Q: What does SevenNet-l3i5 (machine-learned potential) give for the SnGeO4(0 1 0) surface in Cmmm, no. 65 (16.4 Å slab)?
A: The surface energy is 0.96 J/m2.

Q: What does PBEsol give for the GaAlN2(11-20) surface in R-3m, no. 166 (7.3 Å slab)?
A: The surface energy is 2.67 J/m2.

Q: What does PBEsol give for the HfWN2(11-20) surface in P-6m2, no. 187 (7.3 Å slab)?
A: The surface energy is 2.68 J/m2.

Q: What does LDA give for the Y2Sc3AlN6(0 1 0) surface in C2/m, no. 12 (4.9 Å slab) (remark: doubtful: it includes the strain energy of another functional's geometry)?
A: The surface energy is 3.05 J/m2.

Task: estimate the PET-OMat-S (machine-learned potential) result for the (001) surface of W2MoSi6 in C222 (13.2 Å film).
Answer: surface energy 1.64 J/m2

Task: estimate the MACE-MPA-0 (machine-learned potential) result for the AgPS3(1 1 0) surface in C2/m, no. 12 (5.7 Å slab).
Answer: surface energy 0.03 J/m2

Q: What does PBEsol give for the NbWGe2Si2(0 1 0) surface in Amm2, no. 38 (7.0 Å slab) (remark: doubtful: it includes the strain energy of another functional's geometry)?
A: The surface energy is 2.11 J/m2.

Q: What does vdW-DF-cx give for the (010) surface of MgZnO2 in C2/m (7.5 Å film) (remark: doubtful: it includes the strain energy of another functional's geometry)?
A: The surface energy is 2.35 J/m2.

Measurements on HfC (phase not stated) find a mean surface energy of 1.825 J/m² (1773 K, multiphase equilibrium).
Q: What does PBEsol give for the zinc-blende hafnium monocarbide(1 1 0) surface (3.6 Å slab) (remark: doubtful: it includes the strain energy of another functional's geometry)?
A: The surface energy is 2.07 J/m2.

Task: estimate the PBE result for the (11-20) surface of delafossite PdCoO2 in R-3m (5.7 Å film).
Answer: surface energy 1.41 J/m2

Task: estimate the PBEsol result for the (0001) surface of Ga2Se3 in P6122 (9.6 Å film).
Answer: surface energy 0.16 J/m2

Task: estimate the MACE-MPA-0 (machine-learned potential) result for the YScInN3(0 1 0) surface in Imm2, no. 44 (9.5 Å slab).
Answer: surface energy 0.97 J/m2

Q: What does PBE give for the tetragonal scheelite bismuth orthovanadate(0 0 1) surface in I4_1/a, no. 88 (8.7 Å slab) (remark: doubtful: it includes the strain energy of another functional's geometry)?
A: The surface energy is 0.46 J/m2.

Task: estimate the PBEsol result for the PdPb2(1 0 1) surface in I4/mcm, no. 140 (6.8 Å slab) (remark: doubtful: it includes the strain energy of another functional's geometry).
Answer: surface energy 0.68 J/m2

Task: estimate the PBE result for the chromium disilicide(0001) surface in P6_422, no. 181 (10.6 Å slab) (remark: doubtful).
Answer: surface energy 1.90 J/m2

Task: estimate the r2SCAN result for the (110) surface of AgCuIn6 in C2/m (11.7 Å film) (remark: doubtful: it includes the strain energy of another functional's geometry).
Answer: surface energy 0.42 J/m2

Task: estimate the LDA result for the AlB2-type titanium diboride(11-20) surface in P6/mmm, no. 191 (10.6 Å slab) (remark: doubtful: it includes the strain energy of another functional's geometry).
Answer: surface energy 4.80 J/m2

Task: estimate the PBEsol result for the (001) surface of ZrS in P4/nmm (10.7 Å film) (remark: doubtful: it includes the strain energy of another functional's geometry).
Answer: surface energy 0.49 J/m2

Q: What does PBE+D4 give for the KNaTe(0 0 1) surface in Pnma, no. 62 (18.7 Å slab) (remark: doubtful: it includes the strain energy of another functional's geometry)?
A: The surface energy is 0.34 J/m2.

Task: estimate the MACE-MPA-0 (machine-learned potential) result for the CsRbH2(11-20) surface in R-3m, no. 166 (8.6 Å slab).
Answer: surface energy 0.28 J/m2

Task: estimate the r²SCAN+rVV10 result for the aluminum nitride(1 1 0) surface in F-43m, no. 216 (7.7 Å slab) (remark: doubtful: it includes the strain energy of another functional's geometry).
Answer: surface energy 2.75 J/m2

Q: What does optB88-vdW give for the (110) surface of RuCoSi2 in P4/mmm (8.1 Å film) (remark: doubtful: it includes the strain energy of another functional's geometry)?
A: The surface energy is 1.13 J/m2.

Task: estimate the r2SCAN result for the WGeSi(1 0 0) surface in I4mm, no. 107 (9.8 Å slab) (remark: doubtful: it includes the strain energy of another functional's geometry).
Answer: surface energy 2.46 J/m2

Task: estimate the PBEsol result for the CaCoNiAs2(1 0 0) surface in I-4m2, no. 119 (4.0 Å slab).
Answer: surface energy 1.03 J/m2